PET-OMat-S (machine-learned potential) predicts that TiMoCo3Ga3 in P-4m2 has a stiffness matrix element C44 of 46.13 GPa and a Poisson's ratio (Voigt–Reuss–Hill average) of 0.414.

GFN1-xTB (tight binding) predicts that ordered InP0.875Sb0.125 in P-4m2 (fixed In8As7Sb cell) has a stiffness matrix element C44 of 29.33 GPa, a Poisson's ratio (Voigt–Reuss–Hill average) of 0.299, a vL (polycrystal) of 4.181 km/s, a vt (polycrystal) of 2.238 km/s and a θD^el of 242.5 K.

MACE-MPA-0 (machine-learned potential) predicts that TaMoSi2C4 in P3m1 has a stiffness matrix element C44 of 54.92 GPa, a Poisson's ratio (Voigt–Reuss–Hill average) of 0.319, a vL (polycrystal) of 6.320 km/s, a vt (polycrystal) of 3.261 km/s and a θD^el of 474.1 K.

Stillinger-Weber (force field) predicts that Zn7HgSe7Te in P3m1 has a stiffness matrix element C44 of 22.42 GPa, a Poisson's ratio (Voigt–Reuss–Hill average) of 0.318, a vL (polycrystal) of 4.321 km/s, a vt (polycrystal) of 2.232 km/s and a θD^el of 257.4 K.

PET-OMat-S (machine-learned potential) predicts that L10 VRh has a stiffness matrix element C44 of 126.6 GPa, a Poisson's ratio (Voigt–Reuss–Hill average) of 0.307, a vL (polycrystal) of 6.020 km/s, a vt (polycrystal) of 3.179 km/s and a θD^el of 442.2 K.

SevenNet-0 (machine-learned potential) gives Cd5Zn2Se7 in R3m a stiffness matrix element C44 of 12.40 GPa, a Poisson's ratio (Voigt–Reuss–Hill average) of 0.358, a vL (polycrystal) of 3.548 km/s, a vt (polycrystal) of 1.666 km/s and a θD^el of 183.7 K.

PET-OMat-S (machine-learned potential) predicts that Ti7Cu in I4/mmm has a stiffness matrix element C44 of 43.44 GPa, a Poisson's ratio (Voigt–Reuss–Hill average) of 0.387, a vL (polycrystal) of 5.237 km/s, a vt (polycrystal) of 2.249 km/s and a θD^el of 297.1 K.

PBEsol gives TiZnAl in P63/mmc a stiffness matrix element C44 of 98.33 GPa, a Poisson's ratio (Voigt–Reuss–Hill average) of 0.203, a vL (polycrystal) of 6.777 km/s, a vt (polycrystal) of 4.137 km/s and a θD^el of 550.4 K.

PBEsol gives ZnInAsSe in R3m a stiffness matrix element C44 of 22.88 GPa, a median energy of optical transitions of 3.422 eV, a Poisson's ratio (Voigt–Reuss–Hill average) of 0.303, a vL (polycrystal) of 4.121 km/s, a vt (polycrystal) of 2.190 km/s and a θD^el of 247.5 K.

SevenNet-l3i5 (machine-learned potential) predicts that TmCuGe in P63mc has a stiffness matrix element C44 of 50.52 GPa, a Poisson's ratio (Voigt–Reuss–Hill average) of 0.307, a vL (polycrystal) of 4.057 km/s, a vt (polycrystal) of 2.141 km/s and a θD^el of 270.3 K.

SevenNet-0 (machine-learned potential) gives RbNaIrF6 in P312 a stiffness matrix element C44 of 8.99 GPa, a Poisson's ratio (Voigt–Reuss–Hill average) of 0.335, a vL (polycrystal) of 2.802 km/s, a vt (polycrystal) of 1.397 km/s and a θD^el of 174.7 K.

PET-OMat-S (machine-learned potential) gives Ba6NiAg in P-31c a stiffness matrix element C44 of 5.65 GPa, a Poisson's ratio (Voigt–Reuss–Hill average) of 0.261, a vL (polycrystal) of 2.204 km/s, a vt (polycrystal) of 1.253 km/s and a θD^el of 111.5 K.